Simulation summary

Crystal  Space group  Theory  Remark  Result
Sr2AuP  No. 225  HSE06 hybrid DFT  -  calculated band gap 0.92 eV
TiSn2Te6  No. 162  rVV10  doubtful: it relaxed to a cell whose proportions differ from the given one's by over 8%; without LO-TO splitting  top optical phonon 203 cm⁻¹